With TPSS, we obtain for Na₂ThAs₂ in P3̄m1 a volume per atom of 26.7 Å³ per atom.
With MS-B86bl, we obtain for NbZrCu₂ in P4mm a heat of formation of 0.01 eV/atom.